{"compound": "CuTlO2", "space_group": "R-3m", "method": "DFT-PBE", "remark": "doubtful", "density of states N(E) averaged over approximately EF ± 0.2 eV [states/eV per atom]": 0.335}
{"compound": "MoS2", "system": "sheet, -1.2% biaxial strain in its plane", "method": "non-SCC DFTB+LJ (tight binding)", "remark": "without LO-TO splitting", "highest Γ-point phonon frequency [1/cm]": 737}
{"compound": "TiCoCu2", "space_group": "P4mm", "system": "+0.5% (001) biaxial strain", "method": "DFT (LDA)", "density of states at the Fermi level [states/eV per atom]": 0.468, "average Fermi velocity [10⁵ m/s]": 3.447}
{"compound": "CoNi2Si6", "space_group": "Immm", "system": "-1.6% (001) biaxial strain", "method": "DFT (LDA)", "density of states N(E) averaged over approximately EF ± 0.2 eV [states/eV per atom]": 0.139, "ΔE vs. the undeformed cell [meV atom⁻¹]": 7.331, "mean in-plane stress σ∥ (positive = tensile) [GPa]": -5.848}
{"compound": "In2BrI", "space_group": "Cm", "method": "PET-OMAD-S (machine-learned potential)", "remark": "without LO-TO splitting", "highest Γ-point phonon frequency [1/cm]": 112}
{"compound": "ordered Sn0.5Ge0.5S", "space_group": "Pmn2_1", "system": "under +1.5% shear between [001] and [010]", "method": "rev-vdW-DF2", "hole eff. mass (directional harmonic avg.) [m_e]": 0.334, "ΔE vs. the undeformed cell [meV atom⁻¹]": 0.388, "shear stress [GPa]": 0.358}
{"compound": "Ba2IrO4", "space_group": "I4/mmm", "system": "+3% [100] uniaxial strain, lateral dimensions fixed", "method": "DFT (LDA)", "density of states N(E) averaged over approximately EF ± 0.2 eV [states/eV per atom]": 0.515, "ΔE vs. the undeformed cell [meV atom⁻¹]": 9.447, "uniaxial stress σ (positive in tension) [GPa]": 6.447}
{"compound": "Ba3SrTe4", "space_group": "Pm-3m", "system": "-1% uniaxial strain along [110]", "method": "DFT-PBEsol", "lowest zone-center optical phonon frequency (negative if imaginary) [1/cm]": 39.70, "⟨ε∞⟩": 6.277, "long-wavelength index of refraction (isotropic average)": 2.506}